{"formula": "ordered Si0.5Ge0.5O2", "sg": "#65", "case": "neutral Ge-on-Si antisite defect (Ge_{Si}), 24 atoms/cell", "xc": "PBE", "mean radial displacement of the defect's first coordination shell (positive outward) [Å]": 0.070, "maximum host-atom displacement Δr_max [Å]": 0.086}
{"formula": "NbTiSi4", "sg": "#22", "xc": "PBE", "formation energy per atom [eV/atom]": -0.6}
{"formula": "MgZn3O4", "sg": "P3m1", "case": "Cu substituting for Mg, 1 in 4", "xc": "LAK", "net magnetic moment of the simulation cell (spin only) [μ_B]": 1, "largest atomic spin magnetic moment [μ_B]": 0.716}
{"formula": "HfTeS2", "case": "Cl dopant on a Te site (Cl_{Te}) in a sheet, 12.5% Cl-doped", "xc": "LDA", "density of states within about 0.4 eV of the Fermi energy [states/eV per atom]": 0.158}
{"formula": "SnCoNa2O4", "sg": "#12", "case": "Al dopant on a Co site (Al_{Co}), site fraction 1/4", "xc": "PBE", "substitution energy E_sub [eV]": -4.3}
{"formula": "Si2CGe", "sg": "#160", "case": "(11-20) facet, t_film = 6.8 Å", "xc": "PET-MAD-S 1.6 (machine-learned potential)", "surface energy per unit area [J m-2]": 0.7}
{"formula": "Hf3As2S3", "sg": "#189", "case": "neutral As vacancy (V_{As}), 24 atoms/cell", "xc": "PBE", "remark": "doubtful: the average over energy may be far from the value at the Fermi level itself, and can even change the other way", "density of states within about 0.4 eV of the Fermi energy [states/eV per atom]": 0.229}
{"formula": "Mg3As2P4", "sg": "P-43m", "xc": "LDA", "formation energy per atom [eV/atom]": -0.1}